{"formula": "In₃S₄", "sg": "Fd3̄m, cubic", "xc": "rSCAN", "remark": "doubtful: it includes the strain energy of another functional's geometry", "ΔH_f [eV/atom]": -0.67}
{"formula": "CaLaCuTe₃", "sg": "P2₁/m, monoclinic", "xc": "TM", "remark": "doubtful: it includes the strain energy of another functional's geometry", "ΔH_f [eV/atom]": -1.20}
{"formula": "ordered PbS₀.₆Se₀.₄", "sg": "C2/m, monoclinic", "xc": "r2SCAN+SOC", "remark": "doubtful: it includes the strain energy of another functional's geometry", "ΔH_f [eV/atom]": -0.56}
{"formula": "HfTaSnSe₆", "sg": "Cm, monoclinic", "case": "2D form, 1-layer slab", "xc": "HSE06+D3(BJ)", "remark": "doubtful: it includes the strain energy of another functional's geometry", "ΔH_f [eV/atom]": -0.75}
{"formula": "SnTe", "sg": "Pnma", "xc": "r²SCAN", "remark": "doubtful: it includes the strain energy of another functional's geometry", "ΔH_f [eV/atom]": -0.25, "expt.": "SnTe (Fm-3m): formation enthalpy -60.7 kJ/mol (298 K)"}
{"formula": "ZrTiTaGe₂", "sg": "Cmmm, orthorhombic", "xc": "optB88-vdW", "ΔH_f [eV/atom]": -0.54}
{"formula": "ErCu₂Si₂", "sg": "I4/mmm, tetragonal", "xc": "SOGGA", "remark": "doubtful: it includes the strain energy of another functional's geometry", "ΔH_f [eV/atom]": -0.62}
{"formula": "BaAuZnIn", "sg": "R3m, rhombohedral", "xc": "optPBE-vdW", "remark": "doubtful: it includes the strain energy of another functional's geometry", "ΔH_f [eV/atom]": -0.44}